According to DFT (PBEsol), the band of the skeletal bend at N bonded to two C and Hf (mixed with the skeletal bend at Hf bonded to N and three O; one mode per cell) at the reacting site after the step (O)2Hf(NEtMe)2* + H2O → (O)2Hf(NEtMe)(OH)* + HNEtMe (earlier: Hf(NEtMe)4 binds at O-H and loses NEtMe as HNEtMe, then the grafted group loses NEtMe as HNEtMe to another O-H) on OH-terminated amorphous SiO2 (4.1 OH nm⁻²) (cell area 1.5 nm²) (remark: such values missed their lab check in r2SCAN+rVV10; one small patch, and a learned potential made the glass; the product may have lower forms) has a harmonic wavenumber of 421 cm-1.